First-principles data

Formula & Space group & System & Functional & Remark & Result \\
\hline
orthorhombic Cr$_2$Mn & Cmcm & -0.8% biaxial strain parallel to (010) & DFT-HSE06 & - & calculated E$_g$ 0.00 eV \\
orthorhombic Ir$_2$NiAgAl$_4$ & Cmmm & - & HISS & - & calculated E$_g$ 0.00 eV \\
tetragonal Cr$_2$Mn$_3$Al & P4/mmm & P = 5 GPa & MVS & - & calculated E$_g$ 0.00 eV \\
rhombohedral V$_2$Mo$_3$ & R$\bar{3}$m & - & DFT-HSE06 & - & C$_{33}$ 291.1 GPa; C$_{44}$ 123.9 GPa; Voigt-Reuss-Hill Poisson ratio ν$_{VRH}$ 0.344; speed of sound (longitudinal, polycrystalline) 6.461 km/s; shear sound speed (polycrystalline) 3.151 km/s; Debye temperature from elastic wave velocities 433.2 K \\
tetragonal Zr$_2$NiIn & P4/mmm & - & DFT-PBEsol & - & volume 18.5 Å3/atom \\
orthorhombic ordered KCuSe$_{0.25}$S$_{0.75}$ & Imm2 & +1.2% biaxial strain parallel to (010) & N12 & - & strain-induced change in total energy 2.269 meV atom⁻¹; average in-plane normal stress (+ tensile, − compressive) 1.603 GPa \\
tetragonal SnSbO$_2$I & I4mm & - & revTPSS & - & formation energy per atom -1.16 eV per atom \\
monoclinic ordered Hg$_{0.25}$Zn$_{0.75}$S$_{0.5}$Se$_{0.5}$ & Pm & - & DFT-HSE06 & - & unit-cell parameter a 6.576 Å; cell length b 4.004 Å; lattice parameter c 6.974 Å; density 5.595 g/cm3; mean nearest-neighbour distance 2.403 Å; conventional unit cell angle β 90.02 deg \\
tetragonal ordered BeSn$_{0.5}$Si$_{0.5}$As$_2$ & I$\bar{4}$ & +0.8% biaxial strain parallel to (110) & PET-OMat-S (machine-learned potential) & - & frequency of the lowest Γ-point optical mode (negative values denote imaginary frequencies) 92.50 cm^-1 \\
rhombohedral CoPt$_2$Al$_4$ & R$\bar{3}$m & (0001)-plane biaxial strain: +2.4%, cell clamped out of plane & AM05 & - & electronic DOS in a window of about ±0.2 eV centered on the Fermi energy 0.210 states/eV per atom; strain-induced change in total energy 19.90 meV atom⁻¹; average in-plane normal stress (+ tensile, − compressive) 8.752 GPa \\
SnSiO4 & I-4 & - & DFT-HSE06 & - & calculated smallest valence-to-conduction band gap at the same k-point 5.433 eV \\
monoclinic Ca$_3$Hg$_2$P$_4$ & C2/m & - & DFT-PBEsol & - & volume 21.4 Å3/atom \\
cubic CdLaYAl & F$\bar{4}$3m & - & DFT-HSE06 & - & C$_{44}$ 51.75 GPa; Voigt-Reuss-Hill Poisson ratio ν$_{VRH}$ 0.247; speed of sound (longitudinal, polycrystalline) 4.264 km/s; shear sound speed (polycrystalline) 2.472 km/s; Debye temperature from elastic wave velocities 271.7 K \\
tetragonal ZnPbP$_2$ & I$\bar{4}$2d & +1% biaxial strain parallel to (001) & DFT (LDA) & without LO-TO splitting & highest phonon wavenumber at q = 0 (without LO–TO splitting) 345 cm^-1 \\
orthorhombic InGa$_2$P$_2$Sb & Imm2 & - & DFT-r2SCAN & - & volume 24.7 Å3/atom \\
Pt3Mg2Cu & P-3m1 & - & DFT-HSE06 & - & calculated E$_g$ 0.00 eV \\